{"formula": "CuLi2O8W2", "sg": "P-1, no. 2", "case": "for T = 600 K", "xc": "r2SCAN meta-GGA", "lattice thermal conductivity along the a axis [W m⁻¹ K⁻¹]": 2.7, "lattice thermal conductivity along [010] [W m⁻¹ K⁻¹]": 2.9, "κL,c [W m⁻¹ K⁻¹]": 2.5}
{"formula": "AuF6Li", "sg": "R-3, no. 148", "case": "for T = 300 K", "xc": "r2SCAN meta-GGA", "lattice thermal conductivity along the a axis [W m⁻¹ K⁻¹]": 1.6, "lattice thermal conductivity along [010] [W m⁻¹ K⁻¹]": 1.6, "κL,c [W m⁻¹ K⁻¹]": 1.9}
{"formula": "PdCrO4", "sg": "Cmmm", "case": "at 300 K", "xc": "r2SCAN meta-GGA", "lattice thermal conductivity [W m⁻¹ K⁻¹]": 39, "kL (no isotope scattering) [W m⁻¹ K⁻¹]": 40, "lattice thermal conductivity at a crystallite size of 100 nm [W m⁻¹ K⁻¹]": 23, "lattice thermal diffusivity αL [mm²/s]": 13, "volumetric specific heat at constant volume [MJ/(m³ K)]": 2.98, "heat-capacity-weighted mean anharmonic linewidth relative to frequency (%)": 0.85}
{"formula": "AuPSi", "sg": "R3m, no. 160", "case": "for T = 300 K", "xc": "r2SCAN meta-GGA", "lattice thermal conductivity [W m⁻¹ K⁻¹]": 24, "kL (no isotope scattering) [W m⁻¹ K⁻¹]": 25, "lattice thermal conductivity at a crystallite size of 100 nm [W m⁻¹ K⁻¹]": 14, "lattice thermal diffusivity αL [mm²/s]": 14, "volumetric specific heat at constant volume [MJ/(m³ K)]": 1.73, "heat-capacity-weighted mean anharmonic linewidth relative to frequency (%)": 1.7}
{"formula": "AsBa2BiSn", "sg": "P21/m, no. 11", "case": "for T = 300 K", "xc": "r2SCAN+rVV10", "remark": "metallic, and in good metals electrons carry most of the heat; the lattice part leaves out scattering by electrons, so may be too high", "lattice thermal conductivity along the a axis [W m⁻¹ K⁻¹]": 0.42, "lattice thermal conductivity along [010] [W m⁻¹ K⁻¹]": 0.78, "κL,c [W m⁻¹ K⁻¹]": 0.38}
{"formula": "F5K2Y", "sg": "Pnma, no. 62", "case": "for T = 300 K", "xc": "r2SCAN meta-GGA", "lattice thermal conductivity along the a axis [W m⁻¹ K⁻¹]": 1.2, "lattice thermal conductivity along [010] [W m⁻¹ K⁻¹]": 1.6, "κL,c [W m⁻¹ K⁻¹]": 1.1}
{"formula": "KTb2CuS4", "sg": "Cmcm", "case": "at 600 K", "xc": "r2SCAN meta-GGA", "lattice thermal conductivity along the a axis [W m⁻¹ K⁻¹]": 2.1, "lattice thermal conductivity along [010] [W m⁻¹ K⁻¹]": 1.1, "κL,c [W m⁻¹ K⁻¹]": 1.2}
{"formula": "Hf2N2Se", "sg": "P63/mmc, no. 194", "case": "for T = 600 K", "xc": "r2SCAN meta-GGA", "lattice thermal conductivity along the a axis [W m⁻¹ K⁻¹]": 9.8, "lattice thermal conductivity along [010] [W m⁻¹ K⁻¹]": 9.8, "κL,c [W m⁻¹ K⁻¹]": 4.3}